formula, space group, theory, theoretical least direct gap [eV]
B2C18O4F12, P21/c, HSE06, 2.01